First-principles data

Compound, Space group, System, Functional, Remark, Result, observed
ordered Mg0.5Zn0.5O, "Cm, No. 8", "point defect Cu(Zn) (site 2 of 3), 1 of 9 replaced", DFT (PBEsol), -, calculated widest band gap in the vicinity of the Fermi level 1.071 eV; calculated HOMO-LUMO gap 0.000 eV, Mg0.5Zn0.5O (alloy): band gap 4.5 eV (film)
SnSi5C6, "P3m1, No. 156", "neutral point defect Li(i), supercell of 48 atoms", HSE06 hybrid DFT, doubtful, calculated widest band gap in the vicinity of the Fermi level 1.413 eV; net magnetic moment of the simulation cell (spin only) 0.500 μ_B; maximum local spin moment 0.009 μ_B, -